Calculated properties

Within r²SCAN+rVV10, SrBi2Se4 [R-3m] is found to have a Bader partial charge averaged over Sr sites of 1.47 e, a Bader partial charge averaged over Bi sites of 1.14 e and a Bader partial charge averaged over Se sites of -0.94 e.

TiV2 [I4/mmm] was studied in r2SCAN, where its Bader partial charge averaged over Ti sites equals 0.76 e and its Bader partial charge averaged over V sites equals -0.38 e.